DFT results

HSE06@PBE predicts that ordered In₀.₅Al₀.₅N (space group R3m) (-0.8% (0001) biaxial strain) has a calculated E_g of 1.91 eV. Experimentally, In0.5Al0.5N (alloy, wurtzite, P63mc) has an optical gap of 2.56 eV (film, sputtered on sapphire, degenerate n-type 10^20-10^21 cm-3, Burstein-Moss shifted).
HSE06@PBE predicts that CsO₃Br (space group R3m) has a calculated E_g of 5.50 eV.